Compound; Symmetry; System; Functional; Remark; Result
cadmium gallium tin arsenide (CdGa2SnAs4); I-42m; migration of the Cd vacancy, ion charge: 2, path: the easiest that leads in all three directions; r²SCAN+rVV10 on a learned potential's paths; -; energy barrier for 3D migration 3.22 eV
CaP2O6; Cc; Mg on Ca's site, site 4a at -0.0 0.43 0.51; r²SCAN with HSE06 band edges; -; "zero-phonon energy for electron capture at a centre of charge +1 6.32 eV; relaxation energy E_rel (electron capture, initial charge +1) 1.75 eV; ⟨ħω⟩ (e⁻ capture, initial q = +1) 76 meV; classical barrier for nonradiative electron capture in the +1 charge state 2.99 eV; vertical emission energy for radiative electron capture by the +1 state 4.57 eV; 300 K emission peak width (FWHM) for capture of a CBM electron by the +1 charge state 0.91 eV"
iridium diphosphide(100) surface; P2_1/c; outermost layer P, subsurface Ir; DFT (r2SCAN); -; outward relaxation of surface P atoms relative to the slab center -0.17 Å
lead tin telluride (PbSnTe2); R-3m; (0001) facet, outermost layer a half-occupied layer of Pb, subsurface Te, from the bulk band edges; r²SCAN+rVV10; -; EA 3.29 eV
lead zirconium titanium oxide (Pb3ZrTi2O9); Pmm2; Pb antisite on the Zr site; hybrid DFT (HSE06); -; "transition level (0/2-) above Ev 1.98 eV; transition level (0/2-) below Ec 1.41 eV"
δ-Ni2Al3(0001) surface; P-3m1; outermost layer Al, subsurface Ni; DFT (r2SCAN); -; E_surf 1.86 J/m^2
rubidium neodymium molybdenum oxide (RbNdMo2O8); Pbcn; Nd antisite on the Mo site; r²SCAN with HSE06 band edges; 4f levels left out; "acceptor level (0/1-) above Ev 3.06 eV; acceptor level (0/1-) below Ec 2.07 eV; double acceptor level (1-/2-) above Ev 3.33 eV; double acceptor level (1-/2-) below Ec 1.80 eV; triple acceptor level (2-/3-) above Ev 3.97 eV; triple acceptor level (2-/3-) below Ec 1.16 eV"
C9H5N3; P2_1/c; Si-on-N substitution, Wyckoff position 4e at (0.38, 0.04, 0.66), chemical potentials fixed by the host's decomposition products; r²SCAN+rVV10 with HSE06 band edges; -; energy of defect formation with the Fermi level at the gap centre 4.56 eV
1T-PtS2; P-3m1; S vacancy, in the growth that favours it most; r²SCAN+rVV10 with HSE06 band edges; -; "formation energy in the 0 charge state with the Fermi level at the valence band maximum 1.80 eV; formation energy in the -1 charge state with the Fermi level at the valence band maximum 2.62 eV; formation energy in the -2 charge state with the Fermi level at the valence band maximum 4.41 eV"
BaLaAuSeS2; Cmcm; Y on Ba's site, in the growth that favours it most; r²SCAN+rVV10 with HSE06 band edges; further charges may be stable; energy of defect formation with the Fermi level at the gap centre 1.63 eV
M'-LuTaO4; P2/c; (10-1) surface, ending in O over LuTaO2; DFT (r2SCAN); -; E_surf 1.41 J/m^2
α-Al2O3; R-3c; vacancy of Al next to interstitial H; hybrid DFT (HSE06); "the host may rearrange around v_Al–H_i(+2); shallow levels aren't counted"; most positive stable charge state 2 e